At the r2SCAN + T-matrix and Boltzmann transport level, the Sc(Zn) defect in rhombohedral ZnInGaO4 (indium gallium zinc oxide) (R3m) (ordered host, 1×10²⁰ defects per cm³ in charge state +1, excluding free-carrier scattering) (remark: this method missed its lab check on dopants that give free carriers; the defect's scattering is probably a little low; the real, disordered material conducts heat much less well) shows a mean inverse phonon lifetime at 0.5 THz from defect-induced force-constant changes alone of 0.0027 ns⁻¹, a mean inverse phonon lifetime at 1 THz from defect-induced force-constant changes alone of 0.032 ns⁻¹, a mean inverse phonon lifetime at 1.5 THz from defect-induced force-constant changes alone of 0.18 ns⁻¹, a mean inverse phonon lifetime at 2 THz from defect-induced force-constant changes alone of 0.72 ns⁻¹, a mean inverse phonon lifetime at 3 THz from defect-induced force-constant changes alone of 20 ns⁻¹ and a mean inverse phonon lifetime at 4 THz from defect-induced force-constant changes alone of 10 ns⁻¹. According to ωB97M-V//r2SCAN+rVV10, 1,5-cyclooctadiene adsorbed on α-cristobalite SiO2(101) with 4.9 single silanols per nm² (coverage 0.61 per nm², intact) (remark: the same calculation in r2SCAN+rVV10 missed its lab check) has an adsorption energy, defined as E(adsorbate/surface) − E(surface) − E(free adsorbate) of -0.77 eV. At the r2SCAN+rVV10 level, Ba-doped m-ZrO2 (P21/c), 3.12 cat% Ba, with 1.56% compensating O vacancies (coherent with the (001) plane of the polar phase at +1% biaxial strain, in its own most stable orientation, one SQS supercell (Zr31BaO63)) shows an average Bader charge per Ba atom of 1.54 e, an average Bader charge per Zr atom of 2.68 e and an average Bader charge per O atom of -1.34 e. According to r²SCAN, an O atom (bonded to 1 In, 1 Ga and 1 Zn; 3.25 Å from the defect) at interstitial H (charge +1; as a hydroxyl; nearest metals Ga at 2.5 Å, Zn at 2.6 Å, Zn at 2.6 Å, Zn at 2.7 Å and Zn at 2.7 Å) in amorphous In-Ga-Zn oxide (In:Ga:Zn = 1:3:2) (remark: such values missed their lab check; a learned potential made the glass) has a ¹⁷O quadrupole coupling constant (C_Q) of 5.40 MHz and a η_Q of 0.33. At the rev-vdW-DF2 level, an ordered monolayer of the phosphonic acid C11H25O4P (R-PO(OH)2 → RPO3H* + ½ H2, R = 11-hydroxyundecyl) on bare Mo(110) substrate (packing density 4.09 molecules/nm², 2 per supercell) (remark: this kind of calculation missed its lab check) shows a monolayer thickness (top atom of the uncoated surface to top atom of the molecules, excluding H) of 13.6 Å. At the rev-vdW-DF2 level, CHC* on Ir(111) (supercell area of 1.03 nm²) (remark: the surface itself rearranges) shows a mean energy of formation per adsorbate from CH4(g) and H2(g) at 4.8 per nm² of 2.75 eV, a mean energy of formation per adsorbate from CH4(g) and H2(g) at 5.8 per nm² of 2.85 eV, a mean energy of formation per adsorbate from CH4(g) and H2(g) at 6.8 per nm² of 3.04 eV and a mean energy of formation per adsorbate from CH4(g) and H2(g) at 8.7 per nm² of 3.34 eV. According to transition-state theory on rev-vdW-DF2//r2SCAN+rVV10, the reaction O-H* + Hf(OtBu)4 → O-Hf(OtBu)3* + tBuOH (Hf(OtBu)4 = tetrakis(tert-butoxo)hafnium) at a full inhibitor layer of butanethiol (bound by BuSH + OH* → C4H9S* + H2O; 3.3 per nm²), less one molecule per cell, on amorphous HfO2 with 6.7 OH/nm² (1.19 nm² slab cell, gas phase at 10 Pa) (remark: not checked against measurements; an unconfirmed saddle; one patch of a glass that a learned potential made; with estimated vibrations) has a log10 of the reverse rate constant in s⁻¹ at 250 °C of 11.9 and a log10 of the reaction probability at 250 °C of -7.2. At the r2SCAN+rVV10 level, the (001) surface of anatase (I41/amd) TiO2 (bare, lowest termination found) (remark: not checked against measurements) shows a surface energy of 1.36 J/m². According to ωB97M-V/SMD//B3LYP-D4, the oxidation of the SiGe model compound Si(GeH3)(OH)2–H at the Si–H bond with HO2⁻ in aqueous solution (multistep oxidation in 1 M etchant with 3 extra explicit solvent waters) (remark: this method missed its lab check; the change with temperature is unreliable) has a Gibbs energy of activation at 80 °C taken as the largest increase from the reactants or any preceding minimum of 61.6 kJ/mol and a common logarithm of the transition-state theory (TST) rate per bond per second in 1 molar etchant at 80 °C of 3.8. According to r2SCAN+rVV10, SOCl2 on a clean silicon (100) surface, p(2×2) reconstruction with asymmetric (buckled) dimers (molecular adsorption, coverage 0.85 nm⁻²) (remark: at best metastable, as a reacted form is lower in r2SCAN+rVV10; a bond of the surface opens; some Bader basins are ill defined) has a total Bader charge summed over the adsorbate atoms, net of nuclear charge of -1.74 e. At the r²SCAN level, the Rh(i) defect in 4H-silicon carbide (P63mc) (overall spin moment 2 μB when the defect charge is +1, 1 μB when it is 0, metastable arrangement when it is 0) (remark: the spin is unsure) shows a mass-weighted displacement ΔQ between charge states +1 and 0 of 9.91 amu^½ Å and a peak atomic displacement for the +1/0 charge-state pair of 0.90 Å. At the PBEsol + Boltzmann transport with a constant mean free path level, tetragonal La3Ni2B2N3 (I4/mmm) (at the r2SCAN equilibrium geometry) (remark: not checked against measurements) shows a Δρ_⊥/ρ_0 (orbital, averaged over three axes, Bλ = 100 T·nm) of 2.3 %, a Δρ_⊥/ρ_0 (orbital, averaged over three axes, Bλ = 1000 T·nm) of 58 %, an orbital contribution to the longitudinal magnetoresistance at Bλ = 100 T nm, averaged over x, y and z of 1.0 % and an orbital contribution to the longitudinal magnetoresistance at Bλ = 1000 T nm, averaged over x, y and z of 20 %. According to r2SCAN-D4//ωB97X-D3(BJ), I atom loss from gaseous CF3CH2I to form CF3CH2 (parent molecule: 1,1,1-trifluoro-2-iodoethane) (remark: not checked against measurements) has an energy required to break the bond at T = 0 K of 2.15 eV. At the HSE06 on r2SCAN+rVV10 geometries level, zincblende AlN with 33.3% Nd cation substitution (σ = 0, single SQS configuration, Al32Nd16N48) (remark: not checked against measurements; 4f levels left out) shows an E_VBM − E_VBM(wurtzite), aligned at the anions of -0.10 eV and a CBM relative to wurtzite CBM (aligned at the anions) of 0.03 eV. According to HSE06-D3//r2SCAN+rVV10, PH3 on hydroxylated bixbyite In2O3(111) with 3.4 bridging OH per nm² (molecular adsorption, coverage 0.56 nm⁻²) (remark: not checked against measurements) has an adsorption energy, defined as E(adsorbate/surface) − E(surface) − E(free adsorbate) of -0.70 eV. According to r2SCAN molecular dynamics, one impact of a neutral 25 eV He atom on monolayer of MoS2 (incident along the normal, aimed at a point 0.1 Å from the highest Mo atom, on a line that passes 1.77 Å from S at the top and 1.80 Å from S at the top, slab at 0 K, depths below the host's highest atom, negative above it) (remark: one trajectory, not a mean) has an increase in potential energy at t = 12.5 fs of 9.09 eV, an increase in potential energy at t = 14.9 fs of 4.46 eV, an increase in potential energy at t = 17.1 fs of 1.82 eV, an increase in potential energy at t = 19.1 fs of 1.10 eV, an increase in potential energy at t = 21.2 fs of 1.18 eV and an increase in potential energy at t = 64.7 fs of 1.86 eV. At the r²SCAN level, the bcc W(110) / 3 atomic planes of Ta-terminated rock-salt TaN(111) / fcc Cu(111) junction (bottom-up layer order, 10:9:12 surface meshes in the common cell, largest strain 4.1%, in-plane misorientation of close-packed rows 0° between layers 1 and 2 and 29° between layers 2 and 3) (remark: this method missed its lab check; an idealized interface) shows a W_a(TaN on bottom W) of 6.51 J/m^2 and a work of adhesion between the TaN and the upper Cu of 3.96 J/m^2. According to r2SCAN+rVV10, a 6-atom Cu cluster on bare GaN(10-10) (lowest form found, unreacted with the surface) (remark: this method missed its lab check) has a −E_form per atom of the adsorbed cluster, relative to isolated adatoms (positive = stable) of 0.75 eV, a detachment energy of one atom to an isolated adatom of 1.10 eV, an energy per atom above the bulk-metal reference of 0.85 eV, an average binding energy per atom of the supported cluster, free-atom reference (positive = bound) of 3.29 eV, a reaction energy for dissociation into adsorbed fragments of 4 and 2 atoms of 1.42 eV and a reaction energy for dissociation into adsorbed fragments of 3 and 3 atoms of 1.14 eV. According to HSE06-D3(BJ)//r2SCAN+rVV10, the etch reaction 1/2 Al2O3(s) + 3 HCl(g) + 2 PMe3(g) → AlCl3(PMe3)2(g) + 1.5 H2O(g) of bulk crystalline Al2O3 (R-3c) (remark: only r2SCAN+rVV10 has a lab check's verdict) has a ΔE_overall per atom removed of -1.06 eV. According to scalar-relativistic LDA, a pair of neutral C and Tl atoms in vacuum (lowest electronic state found, relative to the separated-atom limit) (remark: not checked against measurements; lacks spin-orbit coupling, which matters here) has a pair interaction energy at an interatomic distance of 1.4 Å of 6.098 eV, a pair interaction energy at an interatomic distance of 1.5 Å of 2.493 eV, a pair interaction energy at an interatomic distance of 1.6 Å of 0.255 eV, a pair interaction energy at an interatomic distance of 1.8 Å of -2.150 eV and a pair interaction energy at an interatomic distance of 2 Å of -3.270 eV. According to PW6B95-D3(BJ)//ωB97X-D3(BJ), the gas-phase protolysis Ru(C2H5)Cp(CO)2 + H2O2 → Ru(OOH)Cp(CO)2 + C2H6 (remark: the same calculation in ωB97M-V missed its lab check on activation energies) has an enthalpic barrier at 298 K from infinitely separated reactants along the singlet reaction path of 190.2 kJ/mol. According to PBEsol, interstitial H in a stack of orthorhombic Hf0.5Zr0.5O2 between W(001) electrodes with 6.0 more O per nm² (electrode side of interface 2, 3.1 Å from the interface, 7.5×10¹³ /cm²) (remark: one site in one model; not checked against measurements) has a formation energy at the metal gate Fermi level, chemical potential from H2 molecules of 0.46 eV. At the RPBE on rescaled rev-vdW-DF2 geometries level, one Mg atom filling a monovacancy 2.1 Å beneath the Ru(0001) surface (remark: the same calculation in rev-vdW-DF2 missed its lab check on pure metals) shows a substitutional energy of Mg at the Ru site (μ_Mg and μ_Ru from the pure solids) of 0.51 eV and a ΔE_seg (this site minus the equivalent site at 4.2 Å depth) of -0.10 eV. At the r2SCAN+rVV10 level, the etch step (*Ge)2(*GeH)GeH + H2O(g) → (*Ge)2GeH(OH) + *GeH2 (H2O breaking the Ge-Ge dimer bond) on Ge(100)-(2×1), with one H on each dimer atom (1.28 nm² cell) (remark: not checked against measurements) shows an initial-state adsorption energy E_ad (negative for binding) of -0.21 eV and a product energy relative to the separated reactants of 0.05 eV. According to r2SCAN + a Boltzmann size-effect model, rutile iridium oxide (monocrystalline, zero surface specularity, mean over crystallographic orientations) (remark: not checked against measurements; its bulk resistivity comes from a calculation that missed its lab check) has an electrical resistivity as a 5 nm thin film at 295 K of 20.4 μΩ cm, an electrical resistivity as a 10 nm thin film at 295 K of 14.9 μΩ cm, an electrical resistivity as a 20 nm thin film at 295 K of 11.9 μΩ cm and an electrical resistivity as a 50 nm thin film at 295 K of 9.99 μΩ cm. According to rev-vdW-DF2//r2SCAN+rVV10, the reaction CF3C2H4SH → C3H4F3S* + H* (by S-H scission, on the surface's metal atoms) on bare TiN(100) (1.16 nm² cell) (remark: not checked against measurements) has an energy of the adsorbed products relative to the separated reactants of -1.00 eV. At the r2SCAN on rescaled PBEsol geometries level, brittle cleavage along a (0001) sheet of V solutes occupying Co lattice sites in hexagonal Co (cobalt) (P63/mmc) (1 V per 4 primitive in-plane unit cells (planar density 4.78 × 10¹⁴ cm⁻²), electrically neutral cell, fracture plane between layers initially 1.98 Å apart) (remark: the same calculation in PBEsol missed its lab check) shows a change in relaxed work of separation per V atom (bulk-to-surface segregation energy, negative if embrittling) of 0.03 eV and a relative shift of the relaxed separation work from the pure-crystal value of 0.5 %. At the r2SCAN with HSE06 band edges level, the In(Ga) defect in beta-gallium oxide (C2/m) (4i Wyckoff site, 6 O neighbours, mean distance 2.00 Å, chemical potentials set to the elemental phases) (remark: not checked against measurements) shows a formation energy for E_F in the middle of the band gap of 0.90 eV and a favored charge state for the Fermi level at the gap center of 0.00 e. According to HSE06, the Si(Al)-C(N) complex in AlN (aluminum nitride) (most stable configuration of each charge state) (remark: the pair may not be bound; not checked against measurements) has a change in charged-state formation energy at E_F = VBM, q = +2, hydrostatic ΔV/V = -1.5% of 43 meV, a change in charged-state formation energy at E_F = VBM, q = +2, hydrostatic ΔV/V = +1.5% of -43 meV, a formation enthalpy change of the defect in charge state +2 with -2% equibiaxial strain in the (001) plane, Fermi energy at the valence-band edge of -205 meV, a ΔE_form (-1% strain, uniaxial stress ∥ [100], q = +2, E_F at VBM, most stable orientation) of -93 meV and a ΔE_form (+1% strain, uniaxial stress ∥ [100], q = +2, E_F at VBM, most stable orientation) of 18 meV. At the RPBE//rev-vdW-DF2 level, hexagonal ZrBr3 (zirconium tribromide) (P63/mcm) (remark: not checked against measurements; has imaginary modes; open d shells are described poorly without a U) shows a ΔE_f (from solid Zr and Br₂ gas) of -1.4 eV per atom. According to scalar-relativistic Hartree-Fock, a pair of neutral Ga and Rb atoms in vacuum (lowest state found, impact parameter b = 0, vs. E_cm) (remark: not checked against measurements) has a minimum internuclear distance at a collision energy of 1 eV of 2.527 Å, a minimum internuclear distance at a collision energy of 3 eV of 2.171 Å, a minimum internuclear distance at a collision energy of 10 eV of 1.756 Å, a minimum internuclear distance at a collision energy of 30 eV of 1.413 Å, a minimum internuclear distance at a collision energy of 100 eV of 1.081 Å and a minimum internuclear distance at a collision energy of 300 eV of 0.825 Å. According to RPBE//rev-vdW-DF2, RhCl(CO)2(a) + BH2(a) → Rh(CO)2(a) + BH2Cl(a) on a Rh(211) surface has an E_act vs. separately adsorbed reactants of 0.71 eV.